First-principles data

With PBEsol, we obtain for Sc2Sn7 (I-4m2) (wavelength: 633, thickness: 10) a CIE 1976 colour parameter b* of 3, a CIELAB chroma of 4, an integrated solar absorptance A_sol of an optically flat surface of 24 %, a visible light transmittance of a film 10 nm thick of 19 %, a width of the hyperbolic energy window of 0.00 eV and a variation of reflectance R with polarisation at 633 nm of 6 points. Calculations on W2ReOs4BeB2 (P4/mbm) (wavelength: 633, thickness: 10) with r2SCAN yield a CIE 1976 colour parameter b* of 4, a CIELAB chroma of 4, an integrated solar absorptance A_sol of an optically flat surface of 41 %, a visible light transmittance of a film 10 nm thick of 19 %, a width of the hyperbolic energy window of 0.00 eV and a variation of reflectance R with polarisation at 633 nm of 5 points. With PBEsol, we obtain for CaPd2Zn3 (P6/mmm) (wavelength: 532, thickness: 10) a CIE 1976 colour parameter b* of 19, a CIELAB chroma of 19, an integrated solar absorptance A_sol of an optically flat surface of 30 %, a visible light transmittance of a film 10 nm thick of 48 %, a width of the hyperbolic energy window of 0.00 eV and a variation of reflectance R with polarisation at 532 nm of 34 points. Calculations on LiIr2Zn2 (R-3m) (wavelength: 517, thickness: 10) with r²SCAN+rVV10 yield a CIE 1976 colour parameter b* of -3, a CIELAB chroma of 5, an integrated solar absorptance A_sol of an optically flat surface of 40 %, a visible light transmittance of a film 10 nm thick of 14 %, a width of the hyperbolic energy window of 0.06 eV and a variation of reflectance R with polarisation at 517 nm of 3 points. Calculations on Y2RhHg (Fm-3m) (wavelength: 633, thickness: 10) with PBEsol yield a CIE 1976 colour parameter b* of -1, a CIELAB chroma of 3, an integrated solar absorptance A_sol of an optically flat surface of 42 %, a visible light transmittance of a film 10 nm thick of 37 %, a width of the hyperbolic energy window of 0.00 eV and a variation of reflectance R with polarisation at 633 nm of 0 points. With PBEsol, we obtain for Li2Cd2In (R3m) (wavelength: 300, thickness: 10) a CIE 1976 colour parameter b* of -1, a CIELAB chroma of 4, an integrated solar absorptance A_sol of an optically flat surface of 29 %, a visible light transmittance of a film 10 nm thick of 19 %, a width of the hyperbolic energy window of 0.00 eV and a variation of reflectance R with polarisation at 300 nm of 3 points. Calculations on thorium dicarbide (P3121) (wavelength: 633, thickness: 10) with r²SCAN+rVV10 yield a CIE 1976 colour parameter b* of 25, a CIELAB chroma of 25, an integrated solar absorptance A_sol of an optically flat surface of 31 %, a visible light transmittance of a film 10 nm thick of 51 %, a width of the hyperbolic energy window of 0.00 eV and a variation of reflectance R with polarisation at 633 nm of 9 points. Calculations on Li4Zn3Ge (P-4m2) (wavelength: 633, thickness: 10) with PBEsol yield a CIE 1976 colour parameter b* of -10, a CIELAB chroma of 10, an integrated solar absorptance A_sol of an optically flat surface of 40 %, a visible light transmittance of a film 10 nm thick of 39 %, a width of the hyperbolic energy window of 0.00 eV and a variation of reflectance R with polarisation at 633 nm of 7 points. Calculations on ScRuB2 (Pnma) (wavelength: 633, thickness: 10) with r2SCAN yield a CIE 1976 colour parameter b* of 5, a CIELAB chroma of 5, an integrated solar absorptance A_sol of an optically flat surface of 48 %, a visible light transmittance of a film 10 nm thick of 23 %, a width of the hyperbolic energy window of 0.00 eV and a variation of reflectance R with polarisation at 633 nm of 13 points. With r2SCAN, we obtain for NaSr3Mg4Rh2 (Pm) (wavelength: 633, thickness: 10) a CIE 1976 colour parameter b* of 3, a CIELAB chroma of 3, an integrated solar absorptance A_sol of an optically flat surface of 34 %, a visible light transmittance of a film 10 nm thick of 44 %, a width of the hyperbolic energy window of 0.00 eV and a variation of reflectance R with polarisation at 633 nm of 17 points. Calculations on Na2PdCl5 (C2/m) (wavelength: 633, thickness: 10) with r²SCAN+rVV10 yield a CIE 1976 colour parameter b* of 18, a CIELAB chroma of 18, an integrated solar absorptance A_sol of an optically flat surface of 67 %, a luminous transmittance T_lum at a film thickness of 10 nm of 83 % and a width of the hyperbolic energy window of 1.89 eV. Calculations on Ti2AlC MAX phase (wavelength: 800, thickness: 10) with PBEsol yield a CIE 1976 colour parameter b* of -3, a CIELAB chroma of 4, an integrated solar absorptance A_sol of an optically flat surface of 49 %, a visible light transmittance of a film 10 nm thick of 27 %, a width of the hyperbolic energy window of 0.00 eV and a variation of reflectance R with polarisation at 800 nm of 3 points. Calculations on SrPd2Al2 (I4/mmm) (wavelength: 633, thickness: 10) with PBEsol yield a CIE 1976 colour parameter b* of 24, a CIELAB chroma of 24, an integrated solar absorptance A_sol of an optically flat surface of 25 %, a visible light transmittance of a film 10 nm thick of 53 %, a width of the hyperbolic energy window of 0.00 eV and a variation of reflectance R with polarisation at 633 nm of 5 points. With PBEsol, we obtain for MgZr2CF4 (P-3m1) (wavelength: 1550, thickness: 10) a CIE 1976 colour parameter b* of 39, a CIELAB chroma of 40, an integrated solar absorptance A_sol of an optically flat surface of 48 %, a visible light transmittance of a film 10 nm thick of 87 %, a width of the hyperbolic energy window of 1.96 eV and a variation of reflectance R with polarisation at 1550 nm of 72 points. With r²SCAN+rVV10, we obtain for CaIn5N2 (P-3m1) (wavelength: 633, thickness: 10) a CIE 1976 colour parameter b* of 8, a CIELAB chroma of 8, an integrated solar absorptance A_sol of an optically flat surface of 27 %, a visible light transmittance of a film 10 nm thick of 29 %, a width of the hyperbolic energy window of 0.15 eV and a variation of reflectance R with polarisation at 633 nm of 13 points. Calculations on LiZnGa (P3m1) (wavelength: 300, thickness: 10) with PBEsol yield a CIE 1976 colour parameter b* of -2, a CIELAB chroma of 2, an integrated solar absorptance A_sol of an optically flat surface of 19 %, a visible light transmittance of a film 10 nm thick of 21 %, a width of the hyperbolic energy window of 0.00 eV and a variation of reflectance R with polarisation at 300 nm of 20 points. Calculations on ZrNbI4 (Cm) (wavelength: 633, thickness: 10) with PBE+D3 yield a CIE 1976 colour parameter b* of 2, a CIELAB chroma of 3, an integrated solar absorptance A_sol of an optically flat surface of 68 %, a visible light transmittance of a film 10 nm thick of 48 %, a width of the hyperbolic energy window of 0.33 eV and a variation of reflectance R with polarisation at 633 nm of 17 points. Calculations on NaPtSb (F-43m) (wavelength: 633, thickness: 10) with PBEsol yield a CIE 1976 colour parameter b* of 29, a CIELAB chroma of 31, an integrated solar absorptance A_sol of an optically flat surface of 31 %, a visible light transmittance of a film 10 nm thick of 64 %, a width of the hyperbolic energy window of 0.00 eV and a variation of reflectance R with polarisation at 633 nm of 0 points. Calculations on Ni3S8 (R-3) (wavelength: 633, thickness: 200) with r2SCAN yield a CIE 1976 colour parameter b* of 7, a CIELAB chroma of 7, an integrated solar absorptance A_sol of an optically flat surface of 62 %, a visible light transmittance of a film 200 nm thick of 0.0 %, a width of the hyperbolic energy window of 0.00 eV and a variation of reflectance R with polarisation at 633 nm of 8 points. With r²SCAN+rVV10, we obtain for YCCl (C2/m) (wavelength: 633, thickness: 10) a CIE 1976 colour parameter b* of 15, a CIELAB chroma of 15, an integrated solar absorptance A_sol of an optically flat surface of 51 %, a visible light transmittance of a film 10 nm thick of 93 %, a width of the hyperbolic energy window of 2.17 eV and a variation of reflectance R with polarisation at 633 nm of 83 points. Calculations on Sr4Ti5P2O9 (P4/mbm) (wavelength: 555, thickness: 200) with r2SCAN yield a CIE 1976 colour parameter b* of -7, a CIELAB chroma of 9, an integrated solar absorptance A_sol of an optically flat surface of 70 %, a visible light transmittance of a film 200 nm thick of 8 %, a width of the hyperbolic energy window of 0.06 eV and a variation of reflectance R with polarisation at 555 nm of 6 points. Calculations on LiIn3Bi (P4mm) (wavelength: 532, thickness: 10) with r²SCAN+rVV10 yield a CIE 1976 colour parameter b* of 1, a CIELAB chroma of 1, an integrated solar absorptance A_sol of an optically flat surface of 11 %, a visible light transmittance of a film 10 nm thick of 20 %, a width of the hyperbolic energy window of 0.00 eV and a variation of reflectance R with polarisation at 532 nm of 6 points. Calculations on Mg2PdAg (Fm-3m) (wavelength: 633, thickness: 10) with PBEsol yield a CIE 1976 colour parameter b* of -1, a CIELAB chroma of 16, an integrated solar absorptance A_sol of an optically flat surface of 19 %, a visible light transmittance of a film 10 nm thick of 47 %, a width of the hyperbolic energy window of 0.00 eV and a variation of reflectance R with polarisation at 633 nm of 0 points. Calculations on Sr2CdZn3 (P-6m2) (wavelength: 555, thickness: 10) with PBEsol yield a CIE 1976 colour parameter b* of 12, a CIELAB chroma of 13, an integrated solar absorptance A_sol of an optically flat surface of 29 %, a visible light transmittance of a film 10 nm thick of 51 %, a width of the hyperbolic energy window of 0.00 eV and a variation of reflectance R with polarisation at 555 nm of 43 points. With PBEsol, we obtain for CaMgTl2 (Fm-3m) (wavelength: 555, thickness: 10) a CIE 1976 colour parameter b* of 26, a CIELAB chroma of 26, an integrated solar absorptance A_sol of an optically flat surface of 20 %, a visible light transmittance of a film 10 nm thick of 50 %, a width of the hyperbolic energy window of 0.00 eV and a variation of reflectance R with polarisation at 555 nm of 0 points. Calculations on CaInSe2 (P4/nmm) (wavelength: 633, thickness: 10) with PBEsol yield a CIE 1976 colour parameter b* of -10, a CIELAB chroma of 12, an integrated solar absorptance A_sol of an optically flat surface of 57 %, a luminous transmittance T_lum at a film thickness of 10 nm of 58 % and a width of the hyperbolic energy window of 1.24 eV. Calculations on Li2Pt3Al6 (P-3m1) (wavelength: 633, thickness: 10) with PBEsol yield a CIE 1976 colour parameter b* of 35, a CIELAB chroma of 46, an integrated solar absorptance A_sol of an optically flat surface of 27 %, a luminous transmittance T_lum at a film thickness of 10 nm of 77 % and a width of the hyperbolic energy window of 0.00 eV. Calculations on Au2Ga2Te (I4/mmm) (wavelength: 633, thickness: 10) with PBEsol yield a CIE 1976 colour parameter b* of 1, a CIELAB chroma of 1, an integrated solar absorptance A_sol of an optically flat surface of 28 %, a visible light transmittance of a film 10 nm thick of 18 %, a width of the hyperbolic energy window of 0.00 eV and a variation of reflectance R with polarisation at 633 nm of 13 points. Calculations on AgIBr (Cm) (wavelength: 700, thickness: 10) with r2SCAN yield a CIE 1976 colour parameter b* of 14, a CIELAB chroma of 15, an integrated solar absorptance A_sol of an optically flat surface of 58 %, a visible light transmittance of a film 10 nm thick of 77 %, a width of the hyperbolic energy window of 1.25 eV and a variation of reflectance R with polarisation at 700 nm of 49 points. Calculations on LiPdCd2 (Fm-3m) (wavelength: 633, thickness: 10) with PBEsol yield a CIE 1976 colour parameter b* of 29, a CIELAB chroma of 30, an integrated solar absorptance A_sol of an optically flat surface of 20 %, a visible light transmittance of a film 10 nm thick of 60 %, a width of the hyperbolic energy window of 0.00 eV and a variation of reflectance R with polarisation at 633 nm of 0 points. Calculations on RbZr3C2O2 (P63/mmc) (wavelength: 633, thickness: 10) with PBEsol yield a CIE 1976 colour parameter b* of 4, a CIELAB chroma of 15, an integrated solar absorptance A_sol of an optically flat surface of 60 %, a visible light transmittance of a film 10 nm thick of 58 %, a width of the hyperbolic energy window of 0.92 eV and a variation of reflectance R with polarisation at 633 nm of 14 points. Calculations on ScSn4 (Cmcm) (wavelength: 633, thickness: 10) with PBEsol yield a CIE 1976 colour parameter b* of 2, a CIELAB chroma of 4, an integrated solar absorptance A_sol of an optically flat surface of 24 %, a visible light transmittance of a film 10 nm thick of 19 %, a width of the hyperbolic energy window of 0.00 eV and a variation of reflectance R with polarisation at 633 nm of 2 points.